Computed values

gas-phase reaction TiCl3I → TiCl2I + Cl; ωB97M(2)//PBE0-D3(BJ); bond dissociation enthalpy at 298 K 382.8 kJ/mol
gas-phase reaction TiCl3(SH) → TiCl3 + SH; CCSD(T)//PBE0-D3(BJ) (remark: not checked against measurements); bond dissociation enthalpy at 298 K 274.2 kJ/mol
the gas-phase reaction RuCp(SiH3)(CO)2 → RuCp(SiH3)(CO) + CO; r2SCAN-D4//PBE0-D3(BJ) (remark: this method missed its lab check); bond dissociation enthalpy at 298 K 212.1 kJ/mol
gas-phase reaction NbF4(NHtBu) → NbF4 + NHtBu; ωB97M-V//PBE0-D3(BJ) (remark: not checked against measurements); bond dissociation enthalpy at 298 K 318.0 kJ/mol; Gibbs energy of reaction at 298 K and 1 bar 260 kJ/mol; Gibbs energy of reaction at 500 K and 1 bar 219 kJ/mol; Gibbs energy of reaction at 700 K and 1 bar 177 kJ/mol
the gas-phase reaction AuCl(OH2) → AuCl + H2O; ωB97M-V//PBE0-D3(BJ) (remark: this method missed its lab check); bond dissociation enthalpy at 298 K 107.4 kJ/mol; Gibbs energy of reaction at 298 K and 1 bar 69 kJ/mol; Gibbs energy of reaction at 500 K and 1 bar 42 kJ/mol; Gibbs energy of reaction at 700 K and 1 bar 17 kJ/mol
gas-phase reaction Si(OMe)3(iPr-amd) → Si(OMe)3 + iPr-amd, iPr-amd: N,N'-diisopropylacetamidinato; ωB97M-V//PBE0-D3(BJ) (remark: not checked against measurements); bond dissociation enthalpy at 298 K 436.8 kJ/mol; Gibbs energy of reaction at 298 K and 1 bar 367 kJ/mol; Gibbs energy of reaction at 500 K and 1 bar 320 kJ/mol; Gibbs energy of reaction at 700 K and 1 bar 274 kJ/mol
gas-phase reaction MoCl5(AsH3) → MoCl5 + AsH3; ωB97M(2)//PBE0-D3(BJ) (remark: this method missed its lab check); bond dissociation enthalpy at 298 K 51.6 kJ/mol
the gas-phase reaction ScCl3(OH2) → ScCl3 + H2O; CCSD(T)//PBE0-D3(BJ) (remark: not checked against measurements); bond dissociation enthalpy at 298 K 126.3 kJ/mol
gas-phase reaction SiH3(tBu) → SiH3 + tBu; CCSD(T)//PBE0-D3(BJ); bond dissociation enthalpy at 298 K 331.5 kJ/mol
gas-phase reaction AsCl2(NHMe) → AsCl2 + NHMe; CCSD(T)//PBE0-D3(BJ) (remark: not checked against measurements); bond dissociation enthalpy at 298 K 273.1 kJ/mol
gas-phase reaction HfCl2(NH2)2 → HfCl(NH2)2 + Cl; r2SCAN-D4//PBE0-D3(BJ) (remark: not checked against measurements); bond dissociation enthalpy at 298 K 515.9 kJ/mol
gas-phase reaction ScCp2(tBu) → ScCp2 + tBu; r2SCAN-D4//PBE0-D3(BJ) (remark: not checked against measurements); bond dissociation enthalpy at 298 K 182.9 kJ/mol
gas-phase reaction Pt(CO)3(py) → Pt(CO)2(py) + CO, py: pyridine; r2SCAN-D4//PBE0-D3(BJ) (remark: not checked against measurements); bond dissociation enthalpy at 298 K 81.3 kJ/mol
gas-phase reaction RuCpI(CO)2 → RuCp(CO)2 + I; ωB97M-V//PBE0-D3(BJ) (remark: not checked against measurements); bond dissociation enthalpy at 298 K 231.3 kJ/mol; Gibbs energy of reaction at 298 K and 1 bar 190 kJ/mol; Gibbs energy of reaction at 500 K and 1 bar 161 kJ/mol; Gibbs energy of reaction at 700 K and 1 bar 131 kJ/mol
gas-phase reaction BiMe2(NiPr2) → BiMe2 + NiPr2; ωB97M-V//PBE0-D3(BJ) (remark: not checked against measurements); bond dissociation enthalpy at 298 K 171.9 kJ/mol; Gibbs energy of reaction at 298 K and 1 bar 114 kJ/mol; Gibbs energy of reaction at 500 K and 1 bar 75 kJ/mol; Gibbs energy of reaction at 700 K and 1 bar 36 kJ/mol
the gas-phase reaction Ti(OH)4 → Ti(OH)3 + OH; ωB97M-V//PBE0-D3(BJ) (remark: not checked against measurements); bond dissociation enthalpy at 298 K 424.6 kJ/mol; Gibbs energy of reaction at 298 K and 1 bar 377 kJ/mol; Gibbs energy of reaction at 500 K and 1 bar 346 kJ/mol; Gibbs energy of reaction at 700 K and 1 bar 315 kJ/mol
gas-phase reaction ScCl3(thf) → ScCl3 + THF, thf: tetrahydrofuran; PBE0-D3(BJ) (remark: not checked against measurements); bond dissociation enthalpy at 298 K 154.6 kJ/mol; reaction entropy at 298 K and 1 bar 154 J/(mol K)
the gas-phase reaction Sr(dmamp)2 → Sr(dmamp) + dmamp, dmamp: 1-dimethylamino-2-methyl-2-propoxo; ωB97M(2)//PBE0-D3(BJ) (remark: not checked against measurements); bond dissociation enthalpy at 298 K 428.0 kJ/mol
gas-phase reaction NI3 → NI2 + I; r2SCAN-D4//PBE0-D3(BJ) (remark: not checked against measurements); bond dissociation enthalpy at 298 K 73.6 kJ/mol
gas-phase reaction GaH(NMe2)2 → GaH(NMe2) + NMe2; CCSD(T)//PBE0-D3(BJ) (remark: not checked against measurements); bond dissociation enthalpy at 298 K 323.4 kJ/mol
the gas-phase reaction Ti(OEt)4 → Ti(OEt)3 + OEt; r2SCAN-D4//PBE0-D3(BJ) (remark: not checked against measurements); bond dissociation enthalpy at 298 K 395.2 kJ/mol
gas-phase reaction GaBr3(NMe3) → GaBr3 + NMe3; ωB97M(2)//PBE0-D3(BJ) (remark: this method missed its lab check); bond dissociation enthalpy at 298 K 157.9 kJ/mol
gas-phase reaction LaMeCl2 → LaCl2 + Me; CCSD(T)//PBE0-D3(BJ) (remark: not checked against measurements); bond dissociation enthalpy at 298 K 269.0 kJ/mol
gas-phase reaction GeH2(py) → GeH2 + pyridine, py: pyridine; CCSD(T)//PBE0-D3(BJ) (remark: not checked against measurements); bond dissociation enthalpy at 298 K 104.4 kJ/mol